BeV2O4 (space group Fd-3m)
functional: DFT-PBE
mass density: 4.66 g/cc
energy relative to competing phases: 32 meV per atom
cohesive energy: 6.23 eV per atom
Fermi-level density of states: 0.38 per eV per atom

hexagonal LuAgSn (space group P6_3mc, hexagonal)
functional: DFT-r2SCAN
elastic shear modulus: 44 GPa
Young's modulus of elasticity: 112 GPa

orthorhombic Li2ZrSe2S (space group Immm, orthorhombic)
functional: DFT-HSE06
theoretical energy gap: 1.28 eV

beta-V2N
functional: r2SCAN+rVV10
mass density: 6.25 g/cc
energy relative to competing phases: -119 meV per atom
cohesive energy: 6.03 eV per atom
Fermi-level density of states: 0.51 per eV per atom
observed: density = 5.99 g/cm³ (specific gravity)